First-principles data

- ordered Mg0.5Zn0.5O2H2 (P-3m1): r²SCAN+rVV10, for its lowest face surface energy 0.32 J/m²
- GaSi2N2 (P-3m1): r²SCAN+rVV10, for its lowest face surface energy 0.19 J/m², work function 4.31 eV
- KNa2PO4 (I-42m): r²SCAN+rVV10, for its lowest face surface energy 0.57 J/m², ionisation energy of the face 4.37 eV
- AcGaO (actinium gallium oxide) (Cmcm): r²SCAN+rVV10, for its lowest face surface energy 0.65 J/m², work function 2.30 eV
- AlReO2F4 (P4/mmm): r²SCAN+rVV10, for its lowest face surface energy 1.00 J/m², work function 6.30 eV
- alpha-LiAlO2 (R-3m): r²SCAN, for its lowest face surface energy 1.12 J/m², ionisation energy of the face 6.19 eV
- CaTeBrF (P4/nmm): r²SCAN+rVV10, for its lowest face surface energy 0.14 J/m², work function 4.70 eV
- YCBr (C2/m): r²SCAN+rVV10, for its lowest face surface energy 0.12 J/m², work function 4.51 eV